DFT results

When Y$_{5}$CS$_{4}$ (space group I4/mmm, No. 139) is calculated with DFT (r2SCAN), the shear modulus is 62.7 GPa, the modulus of elasticity is 155 GPa, the transverse contraction ratio is 0.24, the ρ$_{calc}$ is 4.76 g/cm^3, the bulk modulus −V(∂P/∂V) is 97.6 GPa and the A^U is 0.70.
When SrMn$_{3}$Br$_{8}$ (space group R$\bar{3}$m, No. 166) is calculated with r2SCAN+U+rVV10 shifted to the HSE06 gap, the n$_{o}$(589 nm) is 1.94 and the refractive index along the c axis at 589 nm is 1.90.
When LaFe$_{2}$GeC (space group Cmcm, No. 63) is calculated with DFT (r2SCAN), the second-order elastic constant C$_{11}$ is 194 GPa, the second-order elastic constant C$_{12}$ is 56.1 GPa, the second-order elastic constant C$_{13}$ is 96.2 GPa, the second-order elastic constant C$_{22}$ is 211 GPa, the second-order elastic constant C$_{23}$ is 39.8 GPa and the second-order elastic constant C$_{33}$ is 177 GPa.
When La$_{2}$RhCu$_{3}$As$_{4}$ (space group P$\bar{4}$m2, No. 115) is calculated with DFT (r2SCAN), the R at λ = 450 nm is 47 %, the R at λ = 550 nm is 50 %, the R at λ = 633 nm is 50 % and the R at λ = 650 nm is 50 %.